Simulation summary

DFT (PBE) gives CeFe4B4 (P4_2/n, no. 86) a net magnetization of 0.00 μB/atom.